At the r²SCAN+rVV10 level, the etch step H2O2(g) → H2O (near the surface, with no covalent bond to it) + O (on its neighbour Si and the site's own Si), with the surface's Si-Si (the named bond) parted (the first reaction of H2O2 near the Si-Si back bond of (*Si)2Si(OH)2; once the site has reacted with 1 H2O) on Si(111) with one H on each top Si atom (in-plane supercell area: 1.15 nm2) shows an O-O interatomic distance at the saddle point, a bond the reaction breaks of 1.61 Å and a lower bound for the TS imaginary mode (magnitude) of 358 cm⁻¹.